{"formula": "orthorhombic Sr3NiN3", "sg": "No. 63", "xc": "MACE-MPA-0 (machine-learned potential)", "K0 [GPa]": 60}
{"formula": "monoclinic Ag2Sb2MnSe6", "sg": "No. 12", "xc": "MACE-MPA-0 (machine-learned potential)", "K0 [GPa]": 40}
{"formula": "orthorhombic YPdMn", "sg": "No. 51", "xc": "PBEsol", "remark": "not the ground state; doubtful", "K0 [GPa]": 114}
{"formula": "tetragonal In2Au2Sn3", "sg": "No. 139", "xc": "PBEsol", "K0 [GPa]": 64}
{"formula": "Hf2PtNiGe2", "sg": "R3m", "case": "on the lattice of Ti2PtNiGe2", "xc": "MACE-MPA-0 (machine-learned potential)", "K0 [GPa]": 250}
{"formula": "tetragonal Ir4Zn3Sn", "sg": "No. 139", "xc": "LDA", "K0 [GPa]": 249}
{"formula": "anti-K2NiF4-type Ca4As2O", "xc": "r2SCAN", "K0 [GPa]": 62}
{"formula": "cubic Rb2PdH6", "sg": "No. 225", "xc": "PBEsol0", "K0 [GPa]": 16}
{"formula": "Ti2Co2SiGe", "sg": "Pm", "case": "Pm order with 58% unlike pairs", "xc": "PET-OMat-S (machine-learned potential)", "K0 [GPa]": 167}
{"formula": "orthorhombic Cs4Pd2Te3Se", "sg": "No. 36", "case": "Cm site ordering, fraction of unlike pairs = 50%", "xc": "MACE-MPA-0 (machine-learned potential)", "K0 [GPa]": 20}
{"formula": "tetragonal Mn2Fe3Ni2", "sg": "No. 107", "xc": "MEAM (force field)", "K0 [GPa]": 164}
{"formula": "tetragonal Ba2ZrS2Te2", "sg": "No. 139", "xc": "PBEsol", "K0 [GPa]": 50}
{"formula": "ZrAgGe", "sg": "I4/mmm", "xc": "PET-OMat-S (machine-learned potential)", "K0 [GPa]": 108}
{"formula": "cubic Hf7AlN2", "sg": "No. 225", "case": "using the Ti7AlN2 cell parameters", "xc": "r2SCAN", "K0 [GPa]": 343}
{"formula": "tetragonal GaAl4N2As3", "sg": "No. 119", "xc": "HSE06", "K0 [GPa]": 108}
{"formula": "tetragonal TiTaNiGa5", "sg": "No. 123", "case": "using the TiTaNiAl5 cell parameters", "xc": "r2SCAN", "K0 [GPa]": 129}
{"formula": "CsGeBi", "sg": "P63mc", "xc": "PET-OMat-S (machine-learned potential)", "K0 [GPa]": 17}
{"formula": "cubic CoAg3", "sg": "No. 221", "xc": "HSE06", "K0 [GPa]": 96}
{"formula": "monoclinic Cr2Ir", "sg": "No. 12", "xc": "PET-OMat-S (machine-learned potential)", "K0 [GPa]": 260}
{"formula": "tetragonal BaCuZnGe2", "sg": "No. 119", "xc": "HSE12", "K0 [GPa]": 64}
{"formula": "tetragonal TiNbAu8Ag2", "sg": "No. 123", "xc": "PET-OMat-S (machine-learned potential)", "K0 [GPa]": 128}
{"formula": "cubic CoMn7", "sg": "No. 225", "xc": "SevenNet-0 (machine-learned potential)", "remark": "not the ground state", "K0 [GPa]": 261}
{"formula": "rhombohedral Pd3Tl2SeS", "sg": "No. 160", "xc": "PBEsol", "K0 [GPa]": 68}
{"formula": "orthorhombic Co5Al6", "sg": "No. 71", "xc": "PET-OMat-S (machine-learned potential)", "K0 [GPa]": 156}